BEEF-vdW run on Li4MoO5 (space group P-1), P substituting for O (site 2 of 5), 1 in 20 finished: net spin moment of the cell = 1 μB
r2SCAN+rVV10 run on Ni8Co3Fe (space group P-31m, #162), Au_Ni (next to 3 Fe and 9 Ni), 1-in-24 replacement (remark: doubtful) finished: net spin moment of the cell = 41.43 μB
PBEsol run on TiZrGe2O8 (space group Cmm2, #35), Sb_Ge (site 1 of 2), 1-in-4 replacement finished: net spin moment of the cell = 0.942 μB, largest spin moment on one atom = 0.297 μB
PBEsol run on Mn5Si3 (space group P6_3/mcm, #193), Co_Mn (15-fold site), 1-in-20 replacement (remark: doubtful: the cells may be in different spin or electronic states, so their differences needn't come from the stated change) finished: net spin moment of the cell = 4.767 μB